Compound	Theory	E_GB [J/m²]
a Σ13(134) grain boundary in Mo	HSE06 (on a learned potential's structure, coarse mesh)	2.186